1. monoclinic HfO₂, space group P21/c, with Ca on 6.25% and Mo on 6.25% of cation sites, fully relaxed, single Hf₂₈Ca₂Mo₂O₆₄ SQS: DFT (r2SCAN) mean static dielectric constant at fixed strain 19.8, minimum principal static dielectric constant (clamped, constant strain) 15.9, middle eigenvalue of the static dielectric tensor at fixed strain 21.0, largest principal low-frequency dielectric constant, clamped (fixed strain) 22.4
2. the aqueous oxidation of the Si-H bond of SiH(SiH3)2-H (a cluster model of silicon) by HO2⁻, 1 further explicit water, etchant at 1 mol/L, multistep oxidation: LC-ωPBE-D3(BJ)/SMD//B3LYP-D4 (remark: this method missed its lab check; the change with temperature is unreliable; with so few waters the separated reactants lie too high, so the etchant seems too reactive) base-10 logarithm of the per-bond Eyring rate in s⁻¹ at 80 °C and an etchant concentration of 1 mol L⁻¹ -2.5
3. RhAl (space group Pm-3m), Rh-Al divacancy: DFT (r2SCAN) (remark: this method missed its lab check on diffusion in compounds) effective E_f of the defect in stoichiometric material at 300 °C 1.90 eV
4. the reaction PF2* → PF* + F* on Al/Ni-terminated NiAl(110): rev-vdW-DF2 (remark: this method missed its lab check) barrier height from the adsorbed reactant to the transition state 0.08 eV
5. tetragonal (P42/nmc) ZrO2 with La on 12.5% of the cation sites, Si on 6.25% of the cation sites and compensating vacancies on 3.12% of the O sites, stress-free, one quasi-random Zr26La4Si2O62 cell: r2SCAN+rVV10 (remark: the tetragonal cell is distorted, and is tetragonal only on average) average Born effective charge of La 4.24 e, average Born effective charge of Zr 5.33 e, average Born effective charge of Si 3.61 e, average Born effective charge of O -2.63 e
6. amorphous SiO2 with 4.1 OH per nm², reaction O-[C4H12NSi]* + HfCpCl3 → O-Hf(C5H5)Cl2* + [C4H12NSi]Cl (HfCpCl3 = trichloro(cyclopentadienyl)hafnium) at a full inhibitor layer of bis(dimethylamino)dimethylsilane (bound by SiMe2(NMe2)2 + H* → SiC4H12N* + C2H7N; 2.1 per nm²), less one molecule per cell,, 1.45 nm² cell: HSE06-D3(BJ)//r2SCAN+rVV10 (remark: not checked against measurements; one patch of a glass that a learned potential made; the reference layer relaxed to a lower form; the slab has a lower form) transition-state energy relative to the separated reactants 1.05 eV, activation barrier from the adsorbed state 1.90 eV, ΔE_rxn (separated reactants → adsorbed products) -0.03 eV, reaction energy to the fully separated products, referenced to the separated reactants 0.20 eV
7. gaseous MoCp(allyl)(CO), name: (allyl)(carbonyl)(cyclopentadienyl)molybdenum: r2SCAN-D4//ωB97X-D3(BJ) (remark: a ground state's spin is unsure) electronic energy difference (triplet minus singlet) 0.11 eV
8. bare Ru(0001), (1-ethyl-1,4-cyclohexadiene)(ethylbenzene)ruthenium adsorbed on a full inhibitor layer of acetic acid (bound by AcOH → C2H3O2* + ½ H2; 7.6 per nm²), 1.57 nm² cell, gas at 10 Pa: transition-state theory on rev-vdW-DF2//r2SCAN+rVV10 (remark: not checked against measurements; with estimated vibrations) common logarithm of the fraction of sites occupied by the intact molecule at equilibrium at 250 °C, disregarding reactions -11.7
9. amorphous 2:2:1 indium-gallium-zinc oxide, O atom (bonded to 2 In, 1 Ga and 1 Zn; 3.46 Å from the defect) at interstitial H (charge +1; as a hydroxyl; nearest metals Ga at 2.4 Å, In at 2.5 Å, Ga at 2.5 Å, Zn at 2.6 Å and Ga at 2.9 Å): LAK on r2SCAN geometries (remark: such values missed their lab check; a learned potential made the glass) ¹⁷O quadrupole coupling C_Q (eQV_zz/h) 1.42 MHz
10. gas-phase dissociation HfCl(NMe2)2 → HfCl(NMe2) + NMe2: B2GP-PLYP-D3(BJ)//ωB97X-D3(BJ) (remark: not checked against measurements; the spin-orbit correction may lower a closed shell slightly too much) ΔE_diss(0 K) 3.94 eV
11. zinc-blende aluminum phosphide (space group F4̄3m), aluminum-site tin (SnAl), +1 charge state, 1 × 10²⁰ defects per cm³, at 300 K within the relaxation time approximation, excluding scattering by free carriers: HSE06 (partly with r2SCAN force constants) + T-matrix and Boltzmann transport (remark: the same calculation in r2SCAN missed its lab check on dopants that give free carriers; the defect's scattering is probably a little low) upper cutoff frequency for 50% of the cumulative phonon thermal conductivity 3.8 THz, mean free path below which phonons carry 50% of the heat 76 nm
12. gas-phase dissociation WF5(NHtBu) → WF4(NHtBu) + F: PBE0-D3(BJ)//ωB97X-D3(BJ) (remark: not checked against measurements) ΔE_diss(0 K) 4.29 eV
13. a-InGaZnO₄ (low density, 5.24 g/cc), Zn atom (bonded to 4 O at 1.94 to 2.10 Å) (the lower in coupling of 2 such), defect-free, melt-quenched sample 6: LAK on r2SCAN geometries (remark: such values missed their lab check; a learned potential made the glass; the sign means little, as η is near 1) C_Q(⁶⁷Zn) 17.6 MHz
14. HI* + O* → OH* + I* step on the Al-terminated (110) facet of Al₃Ta: harmonic transition-state theory on RPBE//rev-vdW-DF2 (remark: the path may rise further; only an estimate, as no saddle converged) log10(k_f/s⁻¹) at 200 °C, per site at unit coverages 12.7, log10(k_f/s⁻¹) at 300 °C, per site at unit coverages 12.8, log10(k_f/s⁻¹) at 400 °C, per site at unit coverages 12.8, log10 of the reverse rate constant in s⁻¹ at 300 °C, per site at unit coverages 1.3
15. a-SiO₂ between two TiN(001) contacts (1.7 extra O/nm²), Ti atom (bonded to 4 N at 2.08 to 2.12 Å; 2.1 Å from the defect's centre; 2.1 Å into the electrode from the electrode's outer plane) at an N vacancy (4.2 Å into the electrode from the electrode's outer plane) in a stack: r2SCAN ΔSCF (remark: atoms' shifts narrowly missed their lab check; one small model of the interface) defect-induced shift in the Ti 2p binding energy of the same atom -0.43 eV
16. Si-precovered Mo(110) (10.7 Si per nm²) with adsorbed SiH₃, slab area 1.12 × 10⁻¹⁴ cm² per cell: rev-vdW-DF2 shortest Si(adsorbate)–Si(surface) bond length 2.36 angstrom, Si–H bond length in the adsorbate 1.49 angstrom
17. rutile TiO2, (100) film strained 50% of the way to the lattice of SnO2, space group Pnn2, the ideal rutile cell's axes, single domain at 0 K and fixed strain: r2SCAN+rVV10 with PBEsol's Born charges and ε∞ (remark: this method missed its lab check; the cell is polar, so this may be a frozen ferroelectric's response; undoped rutile TiO2 comes out much too soft) ΔD/(ε_0 ΔE) normal to the film between E = ±1 MV/cm 114, out-of-plane ΔP at 1 MV/cm 9.98 μC/cm², ESD (1 MV/cm, field normal to film) 5.06 J/cm³
18. hydrogen-terminated 4H-SiC(0001̄) surface with bilayer-high steps, loss peak (mostly the Si-H stretch of SiH bonded to three C) in the infrared difference spectrum (after less before, reacting groups only, field normal to the surface, 20 cm-1 line width) of the step H* + H* → H2(g) (at two neighbouring atoms of a step's edge (Si-H and Si-H); with very narrow terraces), computational cell 2.6 nm² in area: r2SCAN+rVV10 (remark: not checked against measurements; the product may have lower forms) infrared (IR) absorption intensity lost per simulation cell, as for one line of the same height 12 km/mol
19. clean (110) surface of tungsten, reaction MoO2Cl2 → MoOCl2* + O* at a full inhibitor layer of butanal (bound by butanal → C4H7O* + ½ H2; 4.0 per nm²), A = 1.48 nm², P = 10 Pa: transition-state theory on optB88-vdW//r2SCAN+rVV10 (remark: not checked against measurements; the inhibitors move aside, over an unknown barrier; with estimated vibrations) log10 of the reverse rate constant in s⁻¹ at 400 °C 9.8, log10(r_fwd / s⁻¹) per site at 400 °C, reverse reaction neglected 4.2
20. polar o-ZrO₂ with 6.25% of the cations replaced by Ce, (111) film, -3% biaxial strain, Zr₃₀Ce₂O₆₄ SQS cell, homogeneous polarization switching via the tetragonal phase: r2SCAN+rVV10 (remark: not checked against measurements) ΔE_sw (switching barrier) 26.8 meV per formula unit, E_reversed − E_initial (dopants fixed in place) 9.9 meV per formula unit, P_sp (half the switching charge along c) 56.8 μC/cm², out-of-plane spontaneous polarization 34.3 μC/cm²
21. gaseous Fe(C4H6)(CO)2, name: (butadiene)dicarbonyliron: binary-encounter-Bethe (BEB) theory on Hartree-Fock orbitals with an ωB97M-V threshold (remark: not checked against measurements; Hartree-Fock's electronic state may differ from DFT's; a ground state's spin is unsure) Maxwell-averaged electron ionisation rate coefficient ⟨σv⟩ at T_e = 2 eV 6.6e-16 m³/s, Maxwell-averaged electron ionisation rate coefficient ⟨σv⟩ at T_e = 3 eV 3.8e-15 m³/s, Maxwell-averaged electron ionisation rate coefficient ⟨σv⟩ at T_e = 5 eV 2.1e-14 m³/s, Maxwell-averaged electron ionisation rate coefficient ⟨σv⟩ at T_e = 10 eV 1e-13 m³/s
22. CHF₃ adsorbate on a free graphene layer, adsorbed as the whole molecule, 0.77 per square nanometre: RPBE-D3//r2SCAN+rVV10 (remark: not checked against measurements) adsorption energy, defined as E(adsorbate/surface) − E(surface) − E(free adsorbate) -0.15 eV
23. the gas-phase dissociative electron attachment e⁻ + GeMe2(NMe2) → GeMe(NMe2) + CH3⁻: r2SCAN-D4//ωB97X-D3(BJ) (remark: not checked against measurements) thermochemical threshold E_th(0 K) 1.56 eV
24. Mo3Si (space group Pm-3n), Mo on Si's site paired with interstitial Si, lowest such form found: RPBE + dilute-defect thermodynamics (remark: not checked against measurements) Arrhenius formation energy at 300 °C at exact stoichiometry 6.96 eV, Arrhenius formation energy at 300 °C in Mo-rich material (0.2 at.% excess Mo) 6.53 eV, Arrhenius formation energy at 300 °C in Si-rich material (0.2 at.% excess Si) 7.39 eV
25. HfMo2 (space group Fd-3m), r2SCAN structure: r2SCAN+SOC ballistic conductance per unit area across the (001) plane 0.610 ×10¹⁵ S/m², ballistic conductance per unit area across the (110) plane 0.618 ×10¹⁵ S/m², ballistic conductance per unit area across the (111) plane 0.604 ×10¹⁵ S/m²
26. 2H-WSe2 (space group P63/mmc), interstitial H next to interstitial H, 2H polytype, at the measured lattice, charge 0, Ci but nearly C2h symmetry, local vibrational mode: the highest of 5, mainly a stretch of H-H: DFT (r2SCAN) isotope shift of the harmonic frequency on replacing both H atoms of the defect with D -1216.3 cm-1, harmonic frequency ratio r = ω(H,H)/ω(D,D) for the doubly deuterated defect 1.414
27. otherwise bare Al₀.₂₅Ga₀.₇₅N(101̄0), reaction Mg(C5H5)2(g) + NH2* → NH(MgC5H5)* + C5H6(g) (exchange with a surface group; the two bonds swap partners) at a surface Ga atom, adjacent N-H group, surface supercell of 1.29 nm²: transition-state theory on ωB97M-V//r2SCAN+rVV10 (remark: not checked against measurements; a higher saddle may lie on the way; crowded by its periodic images; one random arrangement of the alloy; the saddle covers only a later part of the step) log10 k_IS→TS (k in s⁻¹, IS = start of the path) at 700 °C 4.2, log10 k_IS→TS (k in s⁻¹, IS = start of the path) at 900 °C 5.7, log10 k_IS→TS (k in s⁻¹, IS = start of the path) at 1100 °C 6.8
28. gaseous Al(CF3)3, name: tris(trifluoromethyl)aluminium: ωB97M-V//ωB97X-D3(BJ) adiabatic minus vertical energy of the cation (relaxed cation is a loose complex of fragments) -3.92 eV, E(anion//anion) − E(anion//neutral) -0.90 eV
29. Ni₂NbAl (space group Fm3̄m), r2SCAN-relaxed structure: PBEsol + Boltzmann transport with a constant mean free path (remark: not checked against measurements; the lattice has imaginary phonons at 295 K in one or more functionals) transverse ordinary magnetoresistance Δρ/ρ_0 (three-axis mean, B × mean free path = 100 T·nm) 0.67 %, transverse ordinary magnetoresistance Δρ/ρ_0 (three-axis mean, B × mean free path = 1000 T·nm) 37 %, ordinary (orbital) longitudinal magnetoresistance averaged over three axes at a field–mean-free-path product of 100 T nm 0.30 %, ordinary (orbital) longitudinal magnetoresistance averaged over three axes at a field–mean-free-path product of 1000 T nm 6.0 %
30. amorphous WO3 with 4.1 OH per nm² (a model of tungsten's native oxide), reaction O-H* + Mo(NtBu)2(NMe2)2 → O-Mo(NtBu)(NHtBu)(NMe2)2* (Mo(NtBu)2(NMe2)2 = bis(tert-butylimido)bis(dimethylamido)molybdenum), 1.46 nm² cell, gas at 10 Pa: transition-state theory on optB88-vdW//r2SCAN+rVV10 (remark: r2SCAN+rVV10 missed its lab check on sticking probabilities; no saddle was found; one patch of a glass that a learned potential made; the product can fall back, so it assumes a further step that takes 1 s; with estimated vibrations) log10 of the net turnover frequency in s⁻¹ at 150 °C, neglecting competing reactions 4.1, log10 of the net turnover frequency in s⁻¹ at 250 °C, neglecting competing reactions 1.0, log10 of the net turnover frequency in s⁻¹ at 350 °C, neglecting competing reactions -2.0, log10 of the net turnover frequency in s⁻¹ at 450 °C, neglecting competing reactions -4.2
31. In₂O₃ (amorphous), In atom (bonded to 6 O at 2.07 to 2.28 Å) (the higher in coupling of 2 such), defect-free, melt-quenched sample 2: LAK on r2SCAN geometries (remark: such values missed their lab check, which had only other elements; a learned potential made the glass) indium-115 quadrupolar coupling C_Q 174 MHz
32. a free-standing (001) film of 6 cation layers cut from rutile (P42/mnm) GeO2, bare: one-shot HSE06 on r2SCAN+rVV10 orbitals and geometries (remark: not checked against measurements; the k-mesh can miss a band edge) ionization energy averaged over both surfaces 8.25 eV, depth of the conduction band minimum below the vacuum level, averaged over both faces 5.71 eV, theoretical band gap (counting any surface states) 2.54 eV